According to Boltzmann equation in r2SCAN+rVV10, CsMnSe3Sm [Cmcm] has a proportion of κL due to wave-like phonon tunnelling at 300 K (Boltzmann equation, r2SCAN) of 5.22 % and a mean ratio of phonon line width to phonon frequency at 300 K (DFT-BTE, r2SCAN) of 1.92 %.
At the HSE06 hybrid DFT level, BeTe2Zn [P-4m2] shows a volume of 25.6 Å³ per atom.
According to DFT (PBEsol), Hf3Si2 [P4/mbm] has a 300 K nanowire resistivity for a square cross section 8 nm on a side of 36.7 micro-ohm cm.
At the r2SCAN, quasi-harmonic to first order level, Zr3Cu4Si4 [Immm] shows an average linear CTE at 300 K (r2SCAN) of 10.1 ppm/K, an average linear thermal expansion coefficient from 300 to 1000 K calculated with r2SCAN of 10.9 ppm/K, an average Grüneisen parameter at 300 K (r2SCAN) of 1.82 and a (∂P/∂T)_V at 300 K (r2SCAN) of 4.62 MPa/K.
At the r2SCAN meta-GGA level, orthorhombic CaF2 shows a largest principal value of the r2SCAN BTE lattice thermal conductivity tensor at 300 K of 2.90 W/mK.
At the DD-RSH-CAM with spin-orbit coupling level, Lu2Hf2O7 [C2/m] shows a calculated DD-RSH-CAM direct–fundamental gap difference Eg,dir − Eg of 0.15 eV.
At the AMSET without the carriers' screening of phonons (r2SCAN's bands fitted to HSE06's, with spin-orbit coupling) level, Ba2N2Zn [I4/mmm] shows a fraction of electron scattering due to polar phonons in the pure crystal at 600 K of 96 %, an n-type power factor anisotropy at 600 K (AMSET, best-axis peak over worst-axis value at the same doping) of 3.2, a maximum n-type power factor along the best axis at 600 K (AMSET) of 12.7 μW/(cm K²), an electrical conductivity at an electron concentration of 10¹⁹ cm⁻³ and 600 K (AMSET) of 10 S/cm and an AMSET-calculated mobility at 600 K for an electron concentration of 10¹⁹ cm⁻³ of 6 cm²/Vs.
According to HSE06 hybrid DFT, Bi2O12W3 [P21/c] has a calculated E_gap of 4.45 eV.
At the r2SCAN meta-GGA level, Ca4O5Zn [I4] shows an elastic shear modulus of 69 GPa and a Young's modulus of 174 GPa.
According to r2SCAN+rVV10, CoSeI [Pmmn] has a calculated E_gap of 0.00 eV.
According to r2SCAN, harmonic, Hf2Si2W [P4/mbm] (element: Hf) has a square root of the one-axis MSD of hafnium atoms at 298 K calculated with the r²SCAN functional of 0.057 Å.
According to crystal optics for second-harmonic generation (r2SCAN's bands, shifted to HSE06's gap), ordered Hf0.5Zr0.5O2 [P-4m2] has a short-wavelength phase-matching limit of the SHG output of 299 nm, an optical anisotropy Δn (1064 nm) of 0.108 and a spatial walk-off in the optimum phase-matching direction for SHG of 1064 nm light of 2.9 deg.
At the r2SCAN meta-GGA level, HfNTa2 [P4/nmm] shows a volume of 15.1 Å³ per atom.
According to HSE06 with independent particles, Ag5ScF8 [C2] has an Abbe number from the HSE06 band structure of 33.1, an ε∞ (HSE06-IPA) of 2.80 and an absorption coefficient α at λ = 193 nm from the HSE06 band structure of 14.63 per μm.
According to r2SCAN meta-GGA, P2Sc3Te [P63/mmc] has an electrical resistivity due to phonon scattering at 300 K in the direction of highest conductivity, calculated with r²SCAN of 12.53 micro-ohm cm.
At the r2SCAN meta-GGA level, SnSb4O12 [Pbcn] shows a mass per unit volume of 4.86 g/cc, an E_compound − E_competing phases of 198 meV atom⁻¹ and a cohesive energy (E_coh) of 4.09 eV atom⁻¹.
At the HSE06+D3 level, CsNaTe [P4/nmm] shows a calculated lowest direct bandgap of 3.22 eV, a mass per unit volume of 4.22 g/cc and an E_compound − E_competing phases of -51 meV atom⁻¹.
At the r2SCAN+rVV10 level, Ba2Sb2Sr [P21/c] shows a mass per unit volume of 4.61 g/cc, an E_compound − E_competing phases of 50 meV atom⁻¹ and a cohesive energy (E_coh) of 3.63 eV atom⁻¹.
At the r2SCAN meta-GGA level, Ca2Ni3O8 [C2/m] (remark: without LO-TO splitting) shows a highest phonon wavenumber at q = 0 (without LO–TO splitting) of 681 cm-1.
At the r2SCAN meta-GGA level, MoSn2 [I4/mmm] shows a transport spin polarisation Pt (negative for minority spin) of 0.00 %, a lowest Drude plasma frequency in any crystal direction of 1.14 eV, a maximum plasma frequency over all directions of 1.44 eV, an electron mean free path–resistivity product λρ_0 of 117.3 10⁻¹⁶ Ω m², a ρλ along the best axis of 103.9 10⁻¹⁶ Ω m² and a resistivity × electron MFP, worst axis of 125.4 10⁻¹⁶ Ω m².
According to r2SCAN+DMFT at 600 K with a fixed double counting, paramagnetic, with an assumed rate for phonons, DyFe4Y [F-43m] has a ρ_DMFT(600 K) of 119 micro-ohm cm.
According to HSE06 hybrid DFT, Hf3O8Sn [P1] has a net magnetic moment μ of 0.00 μB per atom.
At the r2SCAN meta-GGA level, a (102)-oriented As2CoLaNi surface [I-4m2] shows a surface energy σ of 0.95 J/m².
At the phonons alone in r2SCAN, at 300 K level, YCoGe2 [Cmcm] shows an electron MFP at 300 K of 6.6 nm and a resistivity due to electron-phonon scattering at 300 K of 21.00 micro-ohm cm.
At the r2SCAN meta-GGA level, a (100)-oriented K2O7Sn3 surface [Pnma] shows a surface energy σ of 0.82 J/m².
According to Boltzmann equation in r2SCAN+rVV10, In2MgTe4 [I-4] has a proportion of κL due to wave-like phonon tunnelling at 300 K (Boltzmann equation, r2SCAN) of 1.35 %, a ratio of the largest to the smallest principal lattice thermal conductivity at 300 K in r2SCAN with van der Waals interactions of 1.21, a minimum over directions of the lattice thermal conductivity (LTC) at 300 K using r²SCAN with a dispersion correction of 2.62 W/mK, a mean fractional phonon linewidth ⟨Γ/ω⟩ at T = 300 K from vdW-corrected r²SCAN of 1.1 % and a mean κ_lat at T = 300 K obtained by solving the phonon Boltzmann equation with r2SCAN force constants of 2.80 W/mK.
At the r2SCAN meta-GGA level, NbScSi [Pnma] shows a K0 of 124 GPa.
According to r2SCAN meta-GGA, NaTi2O4 [Pnma] has an elastic shear modulus of 88 GPa and a Young's modulus of 222 GPa.
According to BSE on r2SCAN, Ba3Te2O9 [P63/mmc] (element: O, site: O1) has a redshift of the first oxygen K-edge peak from the conduction band onset by the Bethe-Salpeter equation of 1.7 eV and an oxygen K-edge XANES linear dichroic signal of 4.46 Mb.
At the HSE06 hybrid DFT level, Ba2N5W2 [C2/m] shows an enthalpy of formation of -0.73 eV atom⁻¹.
According to Boltzmann equation in PBEsol, scheelite-type SrMoO4 [I41/a] (temperature: 300, grain: 20) has a PBEsol-BTE ⟨κ_lat⟩ at 300 K of 3.07 W/mK, a smallest principal value of the PBEsol BTE lattice thermal conductivity tensor at 300 K of 2.82 W/mK, a κL,max/κL,min at 300 K from the PBEsol phonon BTE of 1.13, an average phonon linewidth-to-frequency ratio at 300 K from the Boltzmann transport equation with PBEsol of 2.52 %, a coherence fraction κC/κL at 300 K (PBEsol, BTE) of 9.38 % and an orientation-averaged lattice thermal conductivity κ_lat including grain-boundary scattering (d = 20 nm, T = 300 K, PBEsol-BTE) of 1.85 W/mK. When it is measured, the thermal conductivity is 4 W/(m K) (tetragonal, single crystal, along a, 300 K).
At the r2SCAN meta-GGA level, YSi2 [Cmmm] shows a mean imaginary relative permittivity ε″ due to interband transitions in the 800–2500 nm range of 44.9, a ⟨σ_abs⟩/V over the 700–1350 nm band for a small sphere in H₂O of 4.0 μm² per μm³ and a ⟨σ_abs⟩/V over the 400–700 nm band for a small sphere in H₂O of 14.2 μm² per μm³.